Calculated properties

DFT (r2SCAN) gives BeAlB (P-3m1) a ρ of 2.55 g/cm^3, a decomposition energy (negative if stable) of 29 meV per atom, a cohesive energy per atom of 4.59 eV atom⁻¹ and a N(EF) of 0.07 per eV per atom.
DFT (r2SCAN) gives LaCo₂As₂ (lanthanum cobalt arsenide) (I4/mmm) (treated as non-magnetic) a B0 of 116 GPa.
DD-r2SCANH predicts that KBH4 (Pm-3n) has a bandgap difference (lowest direct − fundamental, DD-r2SCANH) of 0.00 eV.
r2SCAN+rVV10 predicts that Rb₂NaLiTe₂ (rubidium sodium lithium telluride) (Pccm) has a ρ of 3.68 g/cm^3, a decomposition energy (negative if stable) of 8 meV per atom and a cohesive energy per atom of 2.79 eV atom⁻¹.
DFT (PBE) gives LiHfPtAl (F-43m) a ρ of 10.69 g/cm^3, a decomposition energy (negative if stable) of -97 meV per atom and a cohesive energy per atom of 5.11 eV atom⁻¹.
DFT (r2SCAN) predicts that LiRhSi (lithium rhodium silicide) (Pnma) (treated as non-magnetic) has a B0 of 118 GPa.
hybrid DFT (HSE06) gives Ac₂NiMnO₆ (actinium nickel manganese oxide) (R3̄) a net spin moment of 0.50 μ_B/atom.
DFT (r2SCAN) gives Ag3Cu2Au3S4 (R-3m) a net spin moment of 0.00 μ_B/atom.
DFT (r2SCAN) predicts that Li₉Cr₂N₇ (lithium chromium nitride) (P1) has a net spin moment of 0.00 μ_B/atom.
PBE0 predicts that NaLa(CO₃)₂ (Pmc2₁) has a computed smallest direct gap of 7.47 eV, a ρ of 3.88 g/cm^3 and a decomposition energy (negative if stable) of -19 meV per atom.
DFT (r2SCAN) predicts that anhydrous carnotite (KUVO₆) has a net spin moment of 0.00 μ_B/atom.
DFT (r2SCAN) gives CsLiCl₂ (cesium lithium chloride) (P4/mmm) a ρ of 2.46 g/cm^3, a decomposition energy (negative if stable) of 129 meV per atom and a cohesive energy per atom of 3.26 eV atom⁻¹.
r2SCAN+U gives NaCrVF6 (P312) a ρ of 3.73 g/cm^3.
DFT (PBE) predicts that Li₂CN₂ (I4/mmm) has a net spin moment of 0.00 μ_B/atom.
DFT (r2SCAN) predicts that AlBO₃ (R3̄) has a ρ of 3.16 g/cm^3, a decomposition energy (negative if stable) of 198 meV per atom and a cohesive energy per atom of 6.42 eV atom⁻¹.
PBE0 predicts that K₂Mg(CO₃)₂ (Cm) has a computed bandgap of 5.98 eV.
DFT (r2SCAN) predicts that ZrAg₂Cd intermetallic (Fm3̄m) has a B0 of 113 GPa.
r2SCAN+rVV10 gives CaLaCuSe2S (Cmcm) a shear modulus of 35 GPa and a modulus of elasticity in tension of 90 GPa.
r2SCAN+rVV10 gives corundum-type Cr₂O₃ a formation energy from the elements of -2.49 eV atom⁻¹. Experimentally, it has a formation enthalpy of -1139.7 kJ/mol (298 K).
DFT (r2SCAN) gives KTaMoO₆ (potassium tantalum molybdenum oxide) (R3) a volume per atom of 16.8 Å3/atom.
r2SCAN+rVV10 predicts that RbCoBr₃ (rubidium cobalt bromide) (P6₃/mmc) has a formation energy from the elements of -1.18 eV atom⁻¹.
DFT (r2SCAN) gives Pd₂PbBi intermetallic (P6̄m2) a ρ of 11.72 g/cm^3, a cohesive energy per atom of 3.62 eV atom⁻¹ and a N(EF) of 0.49 per eV per atom.
r2SCAN linear response, mean field gives MnFeGaSe₄ (manganese iron gallium selenide) (I4̄) (transition: Curie) a mean-field Curie temperature from linear-response theory of 745 K.
r2SCAN+rVV10 gives EuPO₃ (P3̄m1) (remark: the magnetic order is undecided) a maximum local magnetic moment of 6.81 μ_B, a volume magnetization μ0M of 1.19 T and an E(lowest non-FM order) − E(FM) of 0.0 meV per magnetic atom.